- MgZr3Pd12 in P4/mmm, neutral Mg-on-Pd antisite (site 3 of 5), 32-atom cell: r²SCAN average outward displacement of the defect's nearest neighbors -0.021 Å, displacement d_max of the most displaced host atom 0.046 Å
- Rb₂KMnF₆ in I4/m, neutral fluorine vacancy (4-fold site), simulation box of 30 atoms: HSE (remark: doubtful) theoretical largest spacing between adjacent energy levels near the Fermi level 2.193 eV
- Ti2Nb3Ru5, (100) film, about 13 Å thick ({211} on the underlying cubic axes): GGA-PBEsol density of states N(E) averaged over approximately EF ± 0.2 eV 0.767 states/eV per atom
- LaYCu₄O₈ in I4̄: r²SCAN density of states N(E) averaged over approximately EF ± 0.4 eV 0.228 states/eV per atom, spin polarisation in the vicinity of the Fermi level 81.98 %, maximum atom-resolved spin moment 0.323 Bohr magnetons, LaCu₂O₄–YCu₂O₄ mixing energy (I41/a endmembers as reference) 3.336 meV atom⁻¹
- Rh₂AgSi(110) surface in P4/mmm, 4.0 Å slab: GGA-PBEsol surface energy per unit area 1.85 J m⁻²
- NaCl-type CeO(001) surface, 7.4 Å slab: r²SCAN surface energy per unit area 1.21 J m⁻²
- Pt₃SeS₃Te₂ in P3m1, neutral interstitial sulfur, simulation box of 36 atoms: r2SCAN+D3(BJ) density of states N(E) averaged over approximately EF ± 0.4 eV 0.295 states/eV per atom
- Ba₂SnBi₂ in P4/mbm, neutral tin vacancy, simulation box of 30 atoms: BEEF-vdW density of states N(E) averaged over approximately EF ± 0.4 eV 0.458 states/eV per atom
- InAl₃As₃Sb(010) surface in Cm, 10.4 Å slab: r²SCAN theoretical minimum vertical band gap 1.419 eV
- Pd₇Ni₅(100) surface in C2/m, 16.3 Å slab: GGA-PBEsol magnetic moment per atom 0.50 μB per atom
- RbO₄Br in Pnma: GGA-PBEsol electron band mass 0.80 m_0
- Ta₃Ni in Pm3̄n, hafnium dopant on a tantalum site, on 1 of 24 sublattice sites: r²SCAN a 5.073 Å, average distance from the dopant site to its 14 nearest neighbors 2.970 Å, volumetric strain based on volume per atom 0.504 %
- BaSc₂Ni₉ in R3̄m, lutetium dopant on a scandium site, Lu doping level: 12.5%: r²SCAN (remark: doubtful) net magnetic moment of the simulation cell (spin only) 8.275 Bohr magnetons
- CoGaGe in P4/nmm: BEEF-vdW magnetic moment per atom 0.17 μB per atom
- Hf₂SnSSe₅ in Cm: r2SCAN+D3(BJ) directional harmonic mean hole mass ⟨1/mh*⟩⁻¹ 0.538 m_0
- InAlSe2 in C2/c, (010) surface, 12.1 Å film: HISS IP 6.19 eV
- Y₄Ir₇Ge₆ in Im3̄m, tin dopant on a germanium site, Sn doping level: 16.7%: BLYP density of states N(E) averaged over approximately EF ± 0.4 eV 0.396 states/eV per atom
- CdS in R3m, (11-20) surface, 6.2 Å film: HSE IP 6.61 eV; vs measured: CdS (phase not stated): ionisation energy 7.26 eV (photothreshold)
- Ca2MgPt4Si3 in P-4m2: r2SCAN+rVV10 density of states N(E) averaged over approximately EF ± 0.4 eV 0.486 states/eV per atom
- Nb₃ReSe₈ in Cm: vdW-DF-cx magnetic moment per atom 0.00 μB per atom
- Ag₆Al in C2/m, gold dopant on a silver site (next to 11 Ag and 1 Al), on 1 of 24 sublattice sites: HSE12s density of states N(E) averaged over approximately EF ± 0.4 eV 0.235 states/eV per atom
- Zr₂NbBi(110) surface in P4/mmm, 15.5 Å slab: HSE03 (remark: doubtful: it includes the strain energy of another functional's geometry) surface energy per unit area 1.35 J m⁻²
- CrPtPd₆ in P4/mmm, gallium dopant on a platinum site, on 1 of 4 sublattice sites: rev-vdW-DF2 (remark: doubtful) net magnetic moment of the simulation cell (spin only) 9.754 Bohr magnetons
- Ta₂MoWSe₈ in Pm: rev-vdW-DF2 density of states N(E) averaged over approximately EF ± 0.4 eV 0.390 states/eV per atom
- CaMg₈Al₄ in C2/m, neutral interstitial calcium, vs. pure elements, 26 atoms/cell: DFT-LDA (remark: doubtful: it includes the strain energy of another functional's geometry) defect formation energy 1.32 eV
- Pb₇SnS₆Se₂ in P2/m: GW (G0W0 from r2SCAN) theoretical largest spacing between adjacent energy levels near the Fermi level 0.413 eV, theoretical ε(lowest unoccupied) − ε(highest occupied) 0.413 eV
- In2Al2NP3 in P3m1, (11-20) surface, 5.8 Å film: r²SCAN mean nearest-neighbour (NN) spacing 2.252 Å, slab thickness d between the centres of the outermost atoms 4.636 Å, minimum interatomic distance 2.064 Å
- MgScZr in P4/nmm: r2SCAN+rVV10 (remark: doubtful: it includes the strain energy of another functional's geometry) enthalpy of formation -0.04 eV per atom
- AlSb(001) surface in P4₂/mnm, 10.9 Å slab: HSE surface energy per unit area 0.53 J m⁻²
- Y₆In₃O₂ in I4/mmm: MS1 (remark: doubtful: it includes the strain energy of another functional's geometry) enthalpy of formation -1.43 eV per atom
- Y₂NiF₈(110) surface in C2/m, 16.5 Å slab: HSE03 EA 1.75 eV
- WTi₃Mo₂C₆ in C2/m: GGA-PBEsol Debye temperature (elastic) 799.3 K